DFT results

Compound, Space group, System, Functional, Result
Al2SrH2 (11-20), P-3m1, 13.5 Å thick film, DFT-r2SCAN, WF 3.83 eV
strontium trisulfide, P-421m, -, mBEEF, effective mass of electrons 0.67 m₀